| Compound | Symmetry | System | Functional | Remark | Result |
|---|---|---|---|---|---|
| SiO₂(101) (α-cristobalite, 4.9 single silanols/nm²) | - | band of the skeletal bend at N bonded to two C and Mo (mixed with the Mo-N stretch of N bonded to two C and Mo; one mode per cell) at the reacting site after the step O-H* + Mo(NtBu)2(NMe2)2 → O-Mo(NtBu)2(NMe2)* + HNMe2, 1.6 nm² cell | r2SCAN+rVV10 | not checked against measurements; the product may have lower forms | infrared intensity (per cell, field normal to the surface) 0.1 km/mol |
| ZrSiO4 | I41/amd | Al on Si's site next to F on O's site, charge -1, spin 1/2, about Cs symmetry, nucleus: Zr with 7 O at 2.16 to 2.34 Å and 1 F at 2.25 Å, with the most spin | PBEsol on HSE06 geometries | not checked against measurements | quadrupole coupling eQVzz/h of ⁹¹Zr -37.1 MHz |